Simulation summary

crystal  space group  system  method  remark  result
Ga<sub>2</sub>NiRhBa  I-4m2, no. 119  -  TM  -  near-Fermi-level density of states (DOS, window half-width ≈ 0.2 eV) 0.403 states/eV per atom
SrH<sub>2</sub>PbO<sub>2</sub>BrCl  Cm, no. 8  under uniaxial strain of +2% in the [100] direction  PET-OMat-S (machine-learned potential)  -  cell volume per atom 19.8 Å^3/atom
Nb<sub>2</sub>Se  P4/nmm, no. 129  -  rVV10  without LO-TO splitting  maximum zone-center phonon frequency (no LO-TO splitting) 252 cm^-1
SrHOI  P6<sub>3</sub>mc, no. 186  P = 1.5 GPa  PBEsol  -  minimum optical phonon frequency ω<sub>min</sub> at the Γ point (imaginary modes negative) 29.23 cm^-1; relative permittivity ε<sub>r</sub> (electronic contribution, averaged over directions) 3.706; directionally averaged long-wavelength refractive index 1.925; birefringence n<sub>∥</sub> − n<sub>⊥</sub> relative to the optic axis -0.021
InGa3S4Te2  P1  -  r2SCAN  -  E<sub>form</sub> -0.66 eV atom⁻¹
chalcopyrite zinc tin diarsenide  I-42d, no. 122  under uniaxial strain of -2.4% in the [001] direction  PET-OMat-S+D3(BJ) (machine-learned potential)  without LO-TO splitting  maximum zone-center phonon frequency (no LO-TO splitting) 242 cm^-1
Ga2AlAs3  I-4m2  -  evGW0@r2SCAN  -  computed electronic band gap 1.97 eV
TaV3N4  Cmm2  on the lattice of TaNb3N4  r2SCAN+D3(BJ)  -  computed electronic band gap 0.00 eV
Hf5Zn  P-62m  -  PET-MAD-S 1.6 (machine-learned potential)  -  G<sub>H</sub> 42.70 GPa; Young's modulus (Voigt–Reuss–Hill average) 110.8 GPa; elastic constant C<sub>11</sub> 141.6 GPa; elastic constant C<sub>12</sub> 69.74 GPa; elastic constant C<sub>13</sub> 54.33 GPa; elastic constant C<sub>33</sub> 179.0 GPa
KScS<sub>2</sub>  R-3m, no. 166  -  r2SCAN  -  E<sub>form</sub> -2.04 eV atom⁻¹
ScZn<sub>2</sub>NO<sub>2</sub>  Cmc2<sub>1</sub>, no. 36  -  PBEsol  -  effective mass of electrons 0.54 mₑ
BeCsBr<sub>3</sub>  Cmc2<sub>1</sub>, no. 36  -  MS1  -  effective mass of electrons 0.40 mₑ
ScIr2AuB2  Cmmm  -  PET-OMat-S (machine-learned potential)  -  minimum optical phonon frequency ω<sub>min</sub> at the Γ point (imaginary modes negative) -47.07 cm^-1
monoclinic copper germanium sulphide  Cc, no. 9  under uniaxial strain of -0.8% in the [001] direction  r2SCAN  -  longest Cu–X distance (X = first-shell neighbor) 2.303 Å; ⟨ε<sub>⊥</sub>⟩ 0.235 %
AlIn<sub>2</sub>Ir<sub>3</sub>  P4/mmm, no. 123  -  TM  -  cell volume per atom 15.5 Å^3/atom
Zn<sub>2</sub>CdMgTe<sub>2</sub>S<sub>2</sub>  Cm, no. 8  -  HSE06  doubtful: it includes the strain energy of another functional's geometry  mixing enthalpy with respect to Cm MgCdZn<sub>2</sub>S<sub>4</sub> and Cm MgCdZn<sub>2</sub>Te<sub>4</sub> 56.17 meV per atom
Al3NPAs  P3m1  +2% uniaxial strain along [1-100], other dimensions held  r2SCAN  -  minimum optical phonon frequency ω<sub>min</sub> at the Γ point (imaginary modes negative) 53.04 cm^-1
Mg<sub>5</sub>BaP<sub>4</sub>  P-3m1, no. 164  under uniaxial strain of +0.75% in the [1-100] direction  DD-r2SCANH  -  computed direct band gap 2.496 eV
WV  P-3m1, no. 164  3/3 superlattice  r2SCAN  -  phonon-induced electrical resistivity parallel to the basal plane at room temperature 8.978 μΩ-cm; ρ<sub>ph</sub>(300 K) along c 10.92 μΩ-cm; λ 0.419; electron MFP at room temperature 7.741 nm
Ga5C3N  P63mc  -  evGW0@r2SCAN  -  computed electronic band gap 1.36 eV
Pd<sub>2</sub>LaSi  R-3m, no. 166  -  r2SCAN  -  near-Fermi-level density of states (DOS, window half-width ≈ 0.2 eV) 0.478 states/eV per atom; average Fermi velocity 6.109 10⁵ m/s
Hf<sub>3</sub>MgN  Pm-3m, no. 221  -  LAK  -  near-Fermi-level density of states (DOS, window half-width ≈ 0.2 eV) 0.576 states/eV per atom
Cu<sub>2</sub>TiSb  P4/mmm, no. 123  -  r2SCAN  -  lattice parameter along the a axis 3.903 Å; lattice constant c 4.019 Å; volumetric mass density 8.047 g cm⁻³; mean nearest-neighbor separation 2.760 Å
CuCdSr<sub>4</sub>P<sub>2</sub>As<sub>2</sub>  Pm, no. 6  -  SCAN  doubtful: it includes the strain energy of another functional's geometry  E<sub>form</sub> -0.93 eV atom⁻¹
hexagonal WC  P-6m2  +6.75% shear strain between [0001] and [11-20]  PBEsol  without LO-TO splitting  maximum zone-center phonon frequency (no LO-TO splitting) 691 cm^-1
TiZr<sub>2</sub>N<sub>3</sub>  Immm, no. 71  -  HISS  -  near-Fermi-level density of states (DOS, window half-width ≈ 0.2 eV) 0.306 states/eV per atom
AgPtSr<sub>2</sub>N  P4/mmm, no. 123  -  r2SCAN  -  phonon-induced electrical resistivity parallel to the basal plane at room temperature 19.85 μΩ-cm; ρ<sub>ph</sub>(300 K) along c 6.172 μΩ-cm; λ 0.160; electron MFP at room temperature 17.73 nm
Al<sub>3</sub>ZnCa<sub>3</sub>Ge<sub>2</sub>  P-62m, no. 189  -  r2SCAN  -  near-Fermi-level density of states (DOS, window half-width ≈ 0.2 eV) 0.307 states/eV per atom
Zr<sub>2</sub>PtS<sub>3</sub>Se<sub>3</sub>  P3m1, no. 156  -  HSE06+D3(BJ)  -  E<sub>form</sub> -1.29 eV atom⁻¹
Ir<sub>2</sub>CaBaGe<sub>6</sub>  Amm2, no. 38  P = 3 GPa  PBEsol  -  cell volume per atom 19.4 Å^3/atom
SnCd4Se2Te3  R3m  -  PBEsol  -  minimum optical phonon frequency ω<sub>min</sub> at the Γ point (imaginary modes negative) 35.49 cm^-1
AuMgCa<sub>2</sub>  Cmmm, no. 65  -  PBEsol  -  lattice parameter along the a axis 5.130 Å; cell parameter along the b axis 5.136 Å; lattice constant c 7.984 Å; volumetric mass density 4.759 g cm⁻³; mean nearest-neighbor separation 3.168 Å; mean Au–neighbor distance (8 nearest neighbors) 3.079 Å